Calculated properties

- GaAs, vacancy-nitrogen pair (V$_\text{Ga}$–N$_\text{As}$), charge -1, spin 1, about Cs symmetry, nucleus: As with 4 Ga at 2.45 to 2.48 Å, 4.08 Å from the atom with the most spin, mean of 2 alike: r2SCAN on HSE06 geometries (remark: the isotropic part lacks core polarization; in a test radical the isotropic part was over 25% off the all-electron value) ⁷⁵As isotropic hyperfine coupling constant a$_{iso}$ 12.5 MHz, ⁷⁵As anisotropic hyperfine constant b (A∥ = a + 2b) 9.05 MHz